r²SCAN gives a (100)-oriented tetragonal Tl$_2$HgSiSe$_4$ surface (No. 121) (film thickness 11.9 Å) a conduction band minimum below the vacuum level of 4.25 eV. HSE06+D3 predicts that an ultrathin sheet of monoclinic Sn$_4$GeS$_5$Se$_5$ (No. 8) (1L) (remark: doubtful) has a conduction band minimum below the vacuum level of 5.30 eV. r²SCAN predicts that the (100) surface of Na2AgPO4 (I-42m) (9.6 Å film) has a conduction band minimum below the vacuum level of 3.44 eV. rMS-RPBEl gives a (010)-oriented monoclinic Ag$_2$HgGeS$_3$Se surface (No. 8) (film thickness 4.0 Å) a conduction band minimum below the vacuum level of 3.76 eV. r²SCAN gives a (11$\bar{2}$0)-oriented trigonal InGaTe surface (No. 156) (film thickness 4.2 Å) a conduction band minimum below the vacuum level of 3.88 eV. DFT-LDA predicts that an ultrathin sheet of rhombohedral In$_2$S$_2$Se (No. 166) (2-layer) (remark: doubtful: the cells may differ in a second way, such as a distortion that only some of them made, so their differences needn't come from the stated change) has a conduction band minimum below the vacuum level of 5.50 eV. AM05 predicts that a (100)-oriented orthorhombic Ag$_2$AlF$_5$ surface (No. 71) (film thickness 9.2 Å) has a conduction band minimum below the vacuum level of 4.37 eV. HSEsol predicts that an ultrathin sheet of monoclinic Ga$_6$Te$_5$Se (No. 8) (1L) (remark: doubtful) has a conduction band minimum below the vacuum level of 3.40 eV. GGA-PBEsol predicts that the (010) surface of Be2CdSe3 (Fdd2) (5.8 Å film) has a conduction band minimum below the vacuum level of 3.61 eV. HSE gives the (11-20) surface of Ba4N2HBr (R-3m) (10.0 Å film) a conduction band minimum below the vacuum level of 1.14 eV. HSE06+D3 predicts that a sheet of MgTe (R-3m) (4 layers) has a conduction band minimum below the vacuum level of 3.02 eV. r2SCAN+rVV10 gives an ultrathin sheet of orthorhombic CrGaSe$_3$ (No. 36) (2-layer) a conduction band minimum below the vacuum level of 5.02 eV.